Simulation summary

crystal & space group & system & method & remark & result & lab value \\
\hline
trigonal B$_{3}$N$_{2}$As & P3m1 & in the B$_{3}$N$_{2}$P lattice & MACE-MPA-0 (machine-learned potential) & - & lowest ω$_{opt}$(Γ) (< 0 if imaginary) 196.1 cm⁻¹ & - \\
monoclinic BaSrMgP$_{2}$ & Cm & - & GGA-PBEsol & - & K$_{0}$ 44 GPa & - \\
SrTiN2 & P4/nmm & - & GGA-PBEsol & - & cell volume per atom 14.2 Å3/atom & - \\
gray As & - & - & GAM & - & N(E) within ~0.2 eV of E$_{F}$ 0.073 states/eV per atom & - \\
monoclinic GdYO$_{2}$F$_{2}$ & C2/m & - & r²SCAN & - & cell volume per atom 13.5 Å3/atom & - \\
orthorhombic Si$_{7}$C & Amm2 & [100], [001] shear strain component = +1.12% & vdW-DF-cx & - & N(E) within ~0.2 eV of E$_{F}$ 0.098 states/eV per atom; ΔE vs. the undeformed cell 0.523 meV/atom; shear stress σ$_{s}$ 0.832 GPa & - \\
orthorhombic Ba$_{3}$SnS$_{4}$ & Pmm2 & - & HSE12s+SOC & - & computed direct band gap 1.246 eV; m$_{h}$* (harmonic average over directions) 0.589 m₀ & - \\
hexagonal YHfNi$_{4}$Ga$_{2}$ & P-6m2 & - & AM05 & - & ΔE$_{f}$ -0.59 eV atom⁻¹ & - \\
monoclinic TiClBr$_{3}$ & Cc & - & r2SCAN+D3(BJ) & - & mean bond length between the Ti site and its 6 nearest neighbours 2.503 angstrom & - \\
CsLiTeCl6 & P312 & - & r²SCAN & - & ΔE$_{f}$ -1.40 eV atom⁻¹ & - \\
monoclinic K$_{3}$Rh$_{3}$Te$_{5}$Se & Cm & - & rev-vdW-DF2 & doubtful: it includes the strain energy of another functional's geometry & ΔE$_{f}$ -0.54 eV atom⁻¹ & - \\
rhombohedral SrThBr$_{6}$ & R-3 & +1% equibiaxial strain in (0001) & r²SCAN & - & static relative permittivity 7.2 & - \\
trigonal Na$_{2}$SnF$_{6}$ & P-31m & - & GGA-PBEsol & - & elastic tensor component C$_{33}$ 67.91 GPa; elastic tensor component C$_{44}$ 31.98 GPa; VRH Poisson's ratio 0.274; speed of sound (longitudinal, polycrystalline) 4.410 km s⁻¹; v$_{t}$ (polycrystal) 2.459 km s⁻¹; Debye temperature from elastic wave velocities 339.8 K & - \\
MgTiPt6 & P4/mmm & - & r²SCAN & - & N(E) within ~0.2 eV of E$_{F}$ 0.613 states/eV per atom & - \\
2H-ScCuO$_{2}$ & - & [0001], [11-20] shear strain component = +3.38% & HSE06 & - & computed E$_{gap}$ 3.69 eV & unstrained ScCuO2 (phase not stated): band gap 3.5 eV \\
cubic NaBaHgAs & F-43m & - & HSE06 & - & computed direct band gap 1.332 eV & - \\